Within PET-OMat-S (machine-learned potential), cubic Nb₃Ta₅ (Im3̄m) is found to have a bulk modulus of 179 GPa. rhombohedral PbCu₂RhSc₄ (R3̄m) was studied in PET-OMat-S (machine-learned potential), where its bulk modulus equals 83 GPa. cubic Li₃AsSe₄ (P4̄3m) was studied in MACE-MPA-0 (machine-learned potential), where its bulk modulus equals 19 GPa. Within DFT (PBEsol), monoclinic Pt₃SiGe₄ (Pm) is found to have a bulk modulus of 130 GPa.